Simulation summary

Formula, Symmetry, Case, Theory, Result
A15 V3Pt, "Pm-3n, #223", -, DFT-PBEsol, density of states within about 0.2 eV of the Fermi level 1.421 states/eV per atom; shear modulus (Hill average) 106.6 GPa; Young's modulus (Hill average) 278.7 GPa; elastic constant C11 432.8 GPa; elastic constant C12 145.5 GPa; elastic constant C44 87.12 GPa
TaTiGe2Si2, "F222, #22", -, DFT-PBE, density of states within about 0.2 eV of the Fermi level 0.305 states/eV per atom
LaCu2Si2, I4/mmm, -, DFT (r2SCAN), "density of states within about 0.2 eV of the Fermi level 0.270 states/eV per atom; Drude plasma energy (mean over directions) 4.917 eV; Drude plasma energy (in the basal plane) 4.928 eV; Drude plasma energy (along c) 4.896 eV; resistivity times mean free path, ρλ (mean over directions) 16.04 10⁻¹⁶ Ω m²; resistivity times mean free path, ρλ (in the basal plane) 16.71 10⁻¹⁶ Ω m²"
Hf-Zn compound HfZn3, "I4/mmm, #139", on the lattice of HfAl3, DFT-PBEsol, "density of states within about 0.2 eV of the Fermi level 0.892 states/eV per atom; mean Fermi velocity 4.351 10⁵ m/s; Drude plasma energy (mean over directions) 5.973 eV; Drude plasma energy (in the basal plane) 5.872 eV; Drude plasma energy (along c) 6.171 eV; resistivity times mean free path, ρλ (mean over directions) 7.730 10⁻¹⁶ Ω m²"